Ta3ZrC4 in I4/mmm, neutral missing carbon atom (V_C); r2SCAN meta-GGA; change of the net moment by a vacancy: 0.00 μB
In2Mg4N in I4_1/amd; r2SCAN meta-GGA; magnetic moment: 0.00 μB per atom